crystal & symmetry & system & functional & remark & result \\
\hline
Cd2 Cs2 Cu2 S3 Se1 & Cm & - & vdW-DF-cx+U & doubtful: it includes the strain energy of another functional's geometry & excess enthalpy over a mechanical mixture of Cmme CsCuCdSe$_{2}$ and Cmme CsCuCdS$_{2}$ 1.856 meV per atom \\
Ba1 Hf3 N4 & P6$_{3}$/mmc & - & HSEsol & - & average DOS within approximately ±0.4 eV of the Fermi level 0.229 states/eV per atom \\
Ge1 Mn3 & Pm-3m & Pt substitutional on Ge ($\mathrm{Pt_{Ge}}$), substituted fraction x = 1/8 & r2SCAN & - & average DOS within approximately ±0.4 eV of the Fermi level 0.774 states/eV per atom; spin polarization ratio near the Fermi energy -38.93 %; net spin magnetic moment per cell 79.88 μ_B; maximum spin magnetic moment on a single atom 3.499 μ_B \\
Ti2VSe6 & C2/m & sheet, 1 layer & HISS & - & net magnetic moment μ 0.17 μB/atom \\
L12-ordered Fe$_{3}$Pt & - & (311) surface, thickness t = 5.5 Å & r2SCAN & - & computed bandgap 0.00 eV \\
BeAs2 & P21/c & (100) surface, 8.4 Å film & optB86b-vdW & - & IP 5.07 eV \\
Co5 Ru3 & Cmm2 & neutral Co vacancy defect ($\mathrm{Vac_{Co}}$) (next to 6 Co and 6 Ru), supercell size: 32 atoms & OFR2 & - & average DOS within approximately ±0.4 eV of the Fermi level 1.258 states/eV per atom; spin polarization ratio near the Fermi energy -7.97 %; net spin magnetic moment per cell 26.4 μ_B; maximum spin magnetic moment on a single atom 1.582 μ_B \\
Au1 Mg4 Pt1 Rh2 & R-3m & (10-10) surface, thickness t = 5.1 Å & PBEsol & - & average DOS within approximately ±0.2 eV of the Fermi level 0.522 states/eV per atom \\
S2 Sc2 Te1 & Immm & (010) surface, thickness t = 12.6 Å & LDA & - & CBM depth below vacuum 4.63 eV \\
Ir2 Pt1 Ru3 Sn3 Ti3 & Imm2 & - & PBEsol & - & average DOS within approximately ±0.4 eV of the Fermi level 0.376 states/eV per atom; isotropic shear modulus μ (Hill approximation) 92.48 GPa; Young's modulus (Voigt–Reuss–Hill average) 243.8 GPa; maximum zone-centre vibrational frequency of the computational cell 252.3 cm^-1; excess enthalpy over a mechanical mixture of I-4m2 TiRuIrSn and I-4m2 TiRuPtSn -1.614 meV per atom; Poisson's ratio (Voigt–Reuss–Hill average) 0.318 \\
Co4 S1 Se7 & R3 & - & SCAN & doubtful: it includes the strain energy of another functional's geometry & excess enthalpy over a mechanical mixture of Pa-3 CoS$_{2}$ and Pa-3 CoSe$_{2}$ 26.58 meV per atom \\
Ga4 O7 Sr1 & Pmn2$_{1}$ & neutral O vacancy defect ($\mathrm{Vac_{O}}$) (site 4 of 4), supercell size: 48 atoms, reference: pure elements & r2SCAN & - & ΔE$_{f}$ 4.59 eV \\
A15 V$_{3}$Au & Pm-3n & Y substitutional on Au ($\mathrm{Y_{Au}}$), substituted fraction x = 1/8 & PBEsol & - & substitution energy 2.84 eV \\
Bi1 Ca1 Mn1 O6 Sr1 & Cm & - & PBEsol & - & average DOS within approximately ±0.4 eV of the Fermi level 0.221 states/eV per atom; spin polarization ratio near the Fermi energy 16.11 %; maximum spin magnetic moment on a single atom 2.683 μ_B; excess enthalpy over a mechanical mixture of C2/m Ca$_{2}$MnBiO$_{6}$ and C2/m Sr$_{2}$MnBiO$_{6}$ 5.342 meV per atom \\
Cu2SnS2Se & Cmc21 & - & optB86b-vdW & doubtful: it includes the strain energy of another functional's geometry & formation energy -0.36 eV per atom \\
Ag1 Ba2 Li1 P2 & P-6m2 & (11-20) surface, thickness t = 6.7 Å & N12 & - & IP 2.55 eV \\